rMS-RPBEl predicts that tetragonal LaGeS (space group No. 129) has a density of states within about 0.2 eV of the Fermi level of 0.422 states/eV per atom.
r²SCAN gives orthorhombic SnAu2GeTe4 (space group No. 42) a density of states within about 0.2 eV of the Fermi level of 0.125 states/eV per atom.